First-principles data

1. In8P5Sb3 (space group Pm), Te substituting for Sb (site 1 of 3), 1 in 6: OFR2 (remark: doubtful: it includes the strain energy of another functional's geometry) substitution energy E_sub -0.04 eV
2. tantalum niobium aluminum boride (TaNb2AlB8) (space group P6/mmm), Ti_Ta, 1 in every 4 substituted: hybrid DFT (HSE06) substitution energy E_sub -1.52 eV
3. Al2AsIn3Sb4 (space group C2), Bi_Sb (site 3 of 4), 1 in every 12 substituted: PET-MAD-S 1.6 (machine-learned potential) substitution energy E_sub 0.54 eV
4. YB6 (space group Pm-3m), Mg substituting for Y, 1 in 8: hybrid DFT (HSE06) substitution energy E_sub 2.93 eV
5. Zr2Ni12Si7 (space group P-3), Sb substituting for Si (6-fold site), 1 in 14: hybrid DFT (HSE06) substitution energy E_sub 1.01 eV
6. Ta6W5Al (space group C2/m), Cr substituting for W (site 3 of 3), 1 in 10: DFT (r2SCAN) substitution energy E_sub 0.58 eV
7. Mo-Pt compound MoPt3 (space group P4/mmm), Re_Mo, 1 in every 9 substituted: DFT (r2SCAN) (remark: doubtful) substitution energy E_sub 0.43 eV
8. Hg2STe2Zn (space group I-4m2), Cl_S, 1 in every 5 substituted: r2SCAN+D4 (remark: doubtful) substitution energy E_sub -0.15 eV
9. ThSi2-type Si2Y (space group I4_1/amd), Nb_Si, 1 in every 20 substituted: SCAN+rVV10 (remark: doubtful: it includes the strain energy of another functional's geometry) substitution energy E_sub 0.67 eV
10. L12 Fe3Pt (space group Pm-3m), Cu substituting for Fe, 1 in 24: vdW-DF2 (remark: doubtful: it includes the strain energy of another functional's geometry) substitution energy E_sub 0.09 eV
11. Ni-Ag-In compound Ni2AgIn (space group P-3m1), Ge_In (6-fold site), 1 in every 9 substituted: r2SCAN+rVV10 substitution energy E_sub -0.42 eV
12. CoO2Pd delafossite, Nb_Co, 1 in every 7 substituted: DFT (PBEsol) substitution energy E_sub -2.63 eV
13. TiPd2 (space group I4/mmm), Sn substituting for Pd, 1 in 18: DFT (r2SCAN) substitution energy E_sub -0.30 eV
14. Nb-Mn-Ru compound Nb3Mn2Ru (space group P4/mmm), Hf_Nb (next to 8 Mn and 6 Nb), 1 in every 12 substituted: revTPSS (remark: doubtful: it includes the strain energy of another functional's geometry) substitution energy E_sub -0.61 eV
15. ScIn4N5 (space group Cm), Al substituting for In (site 4 of 4), 1 in 12: r2SCAN+D3(BJ) substitution energy E_sub -2.73 eV
16. WC-type NNb (space group P-6m2), As_Nb, 1 in every 18 substituted: hybrid DFT (HSE06) substitution energy E_sub 5.71 eV
17. Ge2N4Si (space group R3m), B_Si (4-fold site), 1 in every 4 substituted: DFT (LDA) (remark: doubtful: it includes the strain energy of another functional's geometry) substitution energy E_sub 3.79 eV
18. Y-Sc-Pd compound YScPd (space group Pnma), Au_Pd, 1 in every 8 substituted: hybrid DFT (HSE06) substitution energy E_sub 0.09 eV
19. platinum tin phosphide (Pt5SnP) (space group P4/mmm), Pd_Pt (11-fold site), 1 in every 20 substituted: SevenNet-0 (machine-learned potential) substitution energy E_sub -0.34 eV
20. Ba-Pd-Al compound BaPd2Al3 (space group P6/mmm), Ag_Pd, 1 in every 12 substituted: DFT (LDA) (remark: doubtful: it includes the strain energy of another functional's geometry) substitution energy E_sub 1.08 eV
21. Ag-Cu-Sn compound AgCuSn (space group F-43m), Pb_Ag, 1 in every 8 substituted: optPBE-vdW (remark: doubtful: it includes the strain energy of another functional's geometry) substitution energy E_sub 0.16 eV
22. lanthanum nickel phosphide (LaNiP) (space group P6_3/mmc), Se_P, 1 in every 12 substituted: DFT (r2SCAN) substitution energy E_sub -0.13 eV
23. Hg2SeTe (space group P-4m2), Br_Se, 1 in every 8 substituted: r2SCAN+SOC (remark: doubtful: it includes the strain energy of another functional's geometry) substitution energy E_sub -0.08 eV
24. strontium gallium oxide (SrGa4O7) (space group C2/c), Ca_Ga (site 2 of 2), 1 in every 8 substituted: DFT (r2SCAN) substitution energy E_sub 1.16 eV